First-principles data

At the PBEsol (partly with r2SCAN force constants) + T-matrix and Boltzmann transport level, an Al_C center in 4H-carborundum (4H polytype, hexagonal (h) C site, charge +4, 1 unpaired electron, Al relaxed off the site, like an interstitial beside a vacancy, no free-carrier scattering, 1e20 defects/cm³) (remark: the same calculation in r2SCAN missed its lab check on dopants that give free carriers; the defect's scattering is probably a little low; leaves out scattering by the defect's spin or reorientation; rough, as its electronic state depends on the k-points; sensitive to a small gap between the defect's levels) shows a lattice thermal conductivity perpendicular to the c axis at room temperature of 122 W/m-K and a lattice thermal conductivity along the c axis at room temperature of 109 W/m-K.